DFT results

r2SCAN predicts that a neutral vacancy on the Sc sublattice in Sc2Pt2O7 (space group Fd-3m, No. 227) (Sc-rich) has a formation energy of 11.93 eV.
r²SCAN with HSE06 band edges gives interstitial Sr in orthorhombic Sr2Si (space group Pnma) (in the growth that favours it most) a formation energy with Fermi level in mid gap of 1.89 eV.
r²SCAN with HSE06 band edges gives an As dopant on a Se site in Na2Se3 (space group Pnma, No. 62) (site 4c at 0.38 0.25 0.2) an emission width at 300 K (hole capture at charge -1) of 0.32 eV.
r²SCAN with HSE06 band edges gives a C dopant on a N site in TaMg2N3 (space group C2/m, No. 12) (site 4i at 0.23 0 0.74) (remark: further charges may be stable) a transition level above valence band (0/-1) of 0.21 eV and a transition level below conduction band (0/-1) of 1.92 eV.